Calculated properties

formula; symmetry; system; functional; remark; result
Hf0.5Zr0.5O2 (polar orthorhombic Pca2₁) doped with Ca on 6.25% of the cation sublattice and charge-balanced by vacancies on 3.12% of O sites; -; +2% biaxial strain relative to the polar phase's (001) plane, lowest-energy orientation for this phase, one Hf15Zr15Ca2O62 SQS cell; HSE06 on r2SCAN+rVV10 geometries; not checked against measurements; energy above the polar Pca2_1 film -16.1 meV per formula unit
Mo3Si; Pm-3n; Be migration by the vacancy mechanism, on Mo's site, paired with a vacancy of Mo; PBEsol on r2SCAN geometries; "the same calculation in r2SCAN missed its lab check; an upper bound"; extrinsic diffusion activation energy (fixed vacancy concentration) 1.45 eV
B diffusion along the coincidence interface of Mo(001) with TiN(001); -; 8:9 surface unit cells, twist angle 45°, in-plane strain in TiN of -0.7% and -0.7%; DFT (r2SCAN); "this method missed its lab check; an idealized interface"; E_segr vs the solute in its ground-state site in bulk Mo (<0 = bound) -2.96 eV
Mg interstitial in a-W4N; -; inserted into the largest voids, then relaxed, average over sites; RPBE on r2SCAN geometries; "not checked against measurements; a learned potential made the glass; the glass settled further at some sites"; dissolution energy relative to bulk Mg 1.36 eV
In-Zn-O in the amorphous phase (In:Zn at. ratio 1:1); -; In atom (bonded to 5 O at 2.08 to 2.20 Å), quenched structure 7, no defects; HSE06 on r2SCAN geometries; "such values missed their lab check, which had only other elements; a learned potential made the glass"; ¹¹⁵In quadrupolar coupling constant C_Q 308 MHz
β-Ga2O3; #12; Ga-site Rh (RhGa), charge +2, spin 1, on the Ga site with 6 O at a mean 2.00 Å, about Cs symmetry, nucleus: O with 1 Rh at 1.91 Å and 2 Ga at 1.91 Å, 1.91 Å from the atom with the most spin; PBEsol on HSE06 geometries; -; "isotropic part of the ¹⁷O hyperfine tensor -6.86 MHz; uniaxial hyperfine constant b of the oxygen-17 nucleus (A∥ = a + 2b) -13.3 MHz; spin-up minus spin-down electron count in the atom's Voronoi cell 0.209 electrons"
Ga-Zn-O in the amorphous phase (Ga:Zn at. ratio 1:5); -; "Zn atom (bonded to 3 O; to 4 O without the defect; 3.60 Å from the defect) at an O vacancy (charge +2; the missing O was bonded to 5 Zn; nearest metals Zn at 2.3 Å, Zn at 2.3 Å, Zn at 2.4 Å, Zn at 2.6 Å and Zn at 2.7 Å)"; LAK on r2SCAN geometries; "such values missed their lab check; a learned potential made the glass; includes a lasting rearrangement of the glass"; C_Q (e²qQ/h) of ⁶⁷Zn 53.1 MHz
H at an interstitial site in amorphous In-Si oxide (In:Si = 14:1 at. ratio); -; q = -1, H–In = 1.87 and 1.90 Å, nearest O at 2.31 Å from H; DFT (r2SCAN); "a learned potential made the glass; this method's wavenumbers just missed their lab check"; "highest H vibrational frequency in the harmonic approximation 1478 cm⁻¹; Bader charge on H -0.43 e"
diamond-cubic Ge; -; Ir at a substitutional site (IrGe), 1 × 10²⁰ cm⁻³ neutral defects, each with 1 unpaired spin; HSE06 (partly with r2SCAN force constants) + T-matrix and Boltzmann transport; "the same calculation in r2SCAN missed its lab check; leaves out scattering by the defect's spin or reorientation; from a small supercell, whose images affect the defect strongly"; "lattice thermal conductivity κ_L at 200 K 39.3 W/mK; lattice thermal conductivity κ_L at 400 K 24.1 W/mK; lattice thermal conductivity κ_L at 600 K 17.8 W/mK"
corundum (Al2O3); -; Ga–Cu defect pair (Ga_Al–Cu_i), charge 0, spin 1/2, about C3 symmetry, nucleus: Al with 6 O at 1.84 to 1.99 Å, 3.35 Å from the atom with the most spin, mean of 3 alike; hybrid DFT (HSE06); this charge is never the stable one; spin-up minus spin-down electron count in the atom's Voronoi cell 0.001 electrons
α-cristobalite SiO2(101) surface with 4.9 single silanol groups per nm²; -; "band of the C-C stretch of CH bonded to two C and Ru (the lower in wavenumber of 2 such; one mode per cell) at the reacting site after the step O-H* + RuCp2 → O-Ru(C5H5)* + CpH, 1.6 nm² surface cell"; DFT (PBEsol); "not checked against measurements; the product may have lower forms; rough, from few k-points"; infrared band strength per cell, summed over the two in-plane axes 1.6 km/mol
the aqueous conversion of [Zr(C3H2O4)2(OH)(H2O)2]⁻ (pentagonal bipyramidal, singlet, ligand bound by 4 carboxyl O) to [Zr(C3H2O4)(C3H3O4)(OH)2]⁻ (octahedral, singlet, ligand bound by 4 carboxyl O, protonated at carboxyl O); -; "balanced by liquid water; ligand, in any protonation state: malonate"; LC-ωPBE-D3(BJ)/SMD//B3LYP-D4 with no outer waters; not checked against measurements; standard ΔG at 25 °C 14.7 kJ mol⁻¹
Ti–O bond cleavage in Ti(OH)F2-OTi(OH)3 (a cluster model of TiO2) by HF2⁻ in aqueous solution; -; 3 extra explicit H2O, [etchant] = 1 M, incoming ligand coordinates to the metal first; ωB97M-V/C-PCM//B3LYP-D4; "this method missed its lab check; the metal has fewer neighbors than in many solids, so may react far more easily than its film; the metal may hold too few waters; ωB97M-V's barriers on metals are below measured ones; forms with a further bridge, which can be much lower, were left out"; "Δ‡G at 25 °C (greatest increase from the reactants or any preceding local minimum) 72.4 kJ mol⁻¹; log10 of the Eyring rate constant per bond (s⁻¹) at 25 °C and 1 M etchant 0.1"
oxygen-transfer redox reaction Mo(CH2CHCHCH2)2(g) + N2O(g) → MoO(CH2CHCHCH2)2(g) + N2(g); -; -; r2SCAN-D4//ωB97X-D3(BJ); "the same calculation in ωB97M-V missed its lab check on activation energies; a far lower saddle may exist"; transition-state enthalpy relative to the separated reactants at 298 K for the triplet pathway -49.3 kJ mol⁻¹
atomic O on the (111) facet of Rh precovered with 1.9 MeCp ligands per square nanometre; -; supercell area of 1.57 nm²; rev-vdW-DF2; -; shortest O-Rh distance (adsorbate O, surface Rh) 2.00 Å
single layer of NbOI2-type NbOBr2; -; biaxially strained by -1%, initialized in a polar state and then relaxed; DFT (PBEsol); the same calculation in r2SCAN+rVV10 missed its lab check; polar displacement of the metal atoms along the metal–oxygen chains 0.049 Å
W; Im-3m; ordered alloy with Ag on 1 of 16 W sites, neutral W15Ag cell of symmetry Pm-3m, in tension along [100], other stresses relaxed; DFT (r2SCAN); -; "lateral strain in the [010] direction at 1% elongation -0.3 %; lateral strain in the [010] direction at 2.5% elongation -0.7 %; lateral strain in the [010] direction at 5% elongation -1.5 %; lateral strain in the [010] direction at 7.5% elongation -2.2 %; lateral strain in the [010] direction at 10% elongation -3.1 %; lateral strain in the [010] direction at 12.5% elongation -4.0 %"
a single Pb adatom on Cu(110); -; -; transition-state theory on r2SCAN+rVV10; this method missed its lab check on barriers; "adatom hop rate per path along the second-easiest diffusion direction at 25 °C 1.1e-06 s⁻¹; adatom hop rate per path along the second-easiest diffusion direction at 100 °C 0.0049 s⁻¹; adatom hop rate per path along the second-easiest diffusion direction at 250 °C 70 s⁻¹; adatom hop rate per path along the second-easiest diffusion direction at 400 °C 14000 s⁻¹"
ordered Mg0.5Zn0.5Se; #115; Mg-site Nb (NbMg), ordered alloy; G₀W₀@r2SCAN + r2SCAN+rVV10 relaxation energies; "less sure for a partly filled d or f shell; a charge may not be stable; an unsure finite-size correction; the host's gap may be too narrow; not converged with the cell's size; not checked against measurements"; (+3/+2) level relative to the valence band maximum 0.60 eV
bare Ag(111); -; ordered monolayer of the thiol C12H23F3S (R-SH → RS* + ½ H2, R = 12,12,12-trifluorododecyl), 3.97 molecules per nm², 2 per cell; optB88-vdW on rev-vdW-DF2 geometries; "this kind of calculation missed its lab check; without the metal adatoms that real thiolates bind; such changes were mostly too negative; noisy by about 0.05 eV"; work function shift relative to the uncoated surface 0.44 eV
clean TiN(100) surface; -; "F atom (bonded to Ti, and to Ti of the surface; one of 4 alike) of intact adsorbed TiF4, θ = 0.86 nm⁻²"; RPBE ΔSCF on r2SCAN+rVV10 geometries; not checked against measurements; F 1s BE shift (after adding the work function of the surface without adsorbates, reference: F attached to Ti in TiF4 vapor) -4.87 eV
sinoite (Si2N2O); -; Si-site Bi (BiSi), ground-state configuration in each charge state; hybrid DFT (HSE06); "a doubtful state; not checked against measurements"; "minimum principal component of the elastic dipole tensor, charge state -1, Fermi level at the valence band maximum (positive for expansion) 4.7 eV; intermediate principal value of the elastic dipole tensor (positive = expansive) for charge state -1, Fermi level at the VBM 16.8 eV; P_max(q = -1, E_F = E_VBM), largest eigenvalue of the elastic dipole tensor (positive = expansion) 30.4 eV"
Ga-Zn-O in the amorphous phase (Ga:Zn at. ratio 2:1); -; "O atom (neighbours Ga at 1.89 Å (which has 4 O), Ga at 1.92 Å (4 O), Ga at 1.94 Å (4 O); 2.19 Å from the defect) at an O vacancy (charge +2; the missing O was bonded to 3 Ga; nearest metals Ga at 1.7 Å, Ga at 1.9 Å, Ga at 2.5 Å, Ga at 3.3 Å and Zn at 3.3 Å)"; LAK on r2SCAN geometries; "such values missed their lab check; a learned potential made the glass; includes a lasting rearrangement of the glass"; "¹⁷O C_Q 5.84 MHz; asymmetry parameter of the nuclear quadrupole interaction 0.38"
a-HfO2 with OH coverage of 6.7 nm⁻²; -; "Br atom (in Br3Si; bonded to Si; one of 3 alike) of reacted SiBr4 (split into Br3Si (on O) and Br (on Hf)), θ = 0.84 nm⁻²"; PBEsol ΔSCF on r2SCAN+rVV10 geometries; "not checked against measurements; one small patch, and a learned potential made the glass; other products may be lower"; Br 3d5/2 XPS chemical shift referenced to the Br atom bonded to Si in the free SiBr4 molecule -2.05 eV